DFT-r2SCAN run on TiRuIr6 in P4/mmm, No. 123 finished: small-sphere absorption in water over the 400–700 nm range = 7.2 μm²/μm³, small-sphere absorption in water over the 700–1350 nm range = 2.7 μm²/μm³
r²SCAN+U run on Sr3LaTi4O12 in Amm2, No. 38 finished: magnetic moment = 0.05 Bohr magnetons per atom